| Crystal | Symmetry | System | Theory | WF [eV] |
|---|---|---|---|---|
| IrSn4 | - | (100)-oriented film, about 13 Å thick, with Ge for the outermost Sn | hybrid DFT (HSE06) | 4.52 |
| SrLa4 | I4/mmm | (110) surface, 7.8 Å film | optB88-vdW | 1.87 |
| Zr2CoNiSb2 | I-42d | (110) slab, 6.4 Å film | HISS | 3.92 |
| Zr2NbIn | - | (110)-oriented film, about 12 Å thick, with Al for the outermost In | hybrid DFT (HSE06) | 4.20 |